Computed values

* Ce2SnO2 [I4/mmm, no. 139]: r2SCAN unscreened free-electron (Drude) plasma energy 2.46 eV, minimum unscreened plasma energy over polarizations 0.53 eV, lowest plasmon frequency 2.71 eV, optical transparency window width ΔE above the plasmon 0.00 eV, solar absorptance at zero transmittance 53 %, luminous transmittance of a 10 nm thick film 52 %
* Na4CeAc3S8 [R-3m, no. 166]: r2SCAN+rVV10 shifted to the HSE06 gap direct absorption edge (α = 1 μm⁻¹) 5.16 eV, calculated absorption onset relative to the band gap 1.96 eV, direct absorption edge (α = 10 μm⁻¹) 5.56 eV, α_dir(589 nm) 0.00 per μm, ideal solar cell efficiency for a 0.5 μm thick absorber with direct absorption only 0.6 %
* Rb2Li2SiO4 [P-1, no. 2]: r2SCAN volume 14 Å3/atom
* Ca4ZnIn3 [P4/mmm, no. 123]: r2SCAN zinc 3d occupation number per atom 10, centre of gravity of the occupied Zn 3d states with respect to the Fermi energy -7.15 eV, indium 5s occupation number per atom 1.6, centre of gravity of the occupied In 5s states with respect to the Fermi energy -5.24 eV, indium 5p occupation number per atom 2.8, centre of gravity of the occupied In 5p states with respect to the Fermi energy -1.53 eV